Q: What does optB88-vdW//rev-vdW-DF2 give for the SiH* adlayer on Si-terminated ZrSi2(021) (cell axes c < a < b) (0.92 nm² cell) (remark: not checked against measurements)?
A: The mean formation energy per adsorbate at 1.1 per nm², against SiH4(g) and H2(g) is -0.65 eV, the mean formation energy per adsorbate at 6.6 per nm², against SiH4(g) and H2(g) is -0.49 eV, the mean formation energy per adsorbate at 8.7 per nm², against SiH4(g) and H2(g) is -0.36 eV and the mean formation energy per adsorbate at 10.9 per nm², against SiH4(g) and H2(g) is -0.23 eV.

Task: estimate the HSE06 on r²SCAN geometries result for an O atom (neighbours Ga at 1.89 Å (which has 4 O), In at 2.07 Å (4 O), In at 2.13 Å (5 O); 2.08 Å from the defect) at an O vacancy holding one H (charge +1; as H on metal; the missing O was bonded to 3 In and 1 Ga; nearest metals In at 2.1 Å, Ga at 2.1 Å, In at 2.4 Å, In at 2.6 Å and In at 3.3 Å) in a-InGaO (In:Ga = 2:1) (remark: such values missed their lab check; a learned potential made the glass).
Answer: C_Q (e²qQ/h) of ¹⁷O 5.36 MHz and asymmetry parameter η of the electric field gradient tensor 0.77

Task: estimate the PBEsol ΔSCF on r²SCAN+rVV10 geometries result for a surface Si atom (bonded to Si and 2 Ge, and to O of the adsorbate; 0.1 Å below the adsorbate-free surface's top heavy atom) beside reacted acetic acid (turned into C2H5O2 (with H from the slab, on Si)) on H/Si0.5Ge0.5(100)-(2×1) with two H per dimer, one on each atom (coverage 0.82 per nm²) (remark: one random arrangement of the alloy; other products may be lower).
Answer: Si 2p3/2 XPS binding energy referred to the vacuum level of the surface before adsorption and calibrated to a single measured peak 104.82 eV and Si 2p3/2 binding energy shift relative to the substrate peak 0.73 eV

Task: estimate the DFT-r2SCAN result for HfO2 in P2_1/c (baddeleyite structure, axes a < b < c, β = 100°, in shear on (110) along [001], other stresses relaxed) (remark: past the peak, where the crystal may have given way).
Answer: strain energy at 14% shear strain 57.9 meV per atom